DFT-PBE gives lead zirconate titanate 50/50 (Pb2ZrTiO6) [P4mm, #99] (+1.5% [100] uniaxial strain) a calculated minimum vertical band gap of 2.248 eV. HSE06@PBE gives O2 Pb1 Sn1 [P4mm, #99] a calculated minimum vertical band gap of 2.385 eV.